Calculated properties

Cs2NaAl3F12 in R-3m, holes
functional: HSE06 + spin-orbit coupling
remark: The holes are so heavy that they may hop rather than move in bands, which the calculation assumes
(S²σ/τ)_max at room temperature: 7.7 ×10¹⁰ W/(m K² s)
(S²σ/τ)_max at T = 600 K: 7.7 ×10¹⁰ W/(m K² s)
(S²σ/τ)_max at T = 900 K: 8.1 ×10¹⁰ W/(m K² s)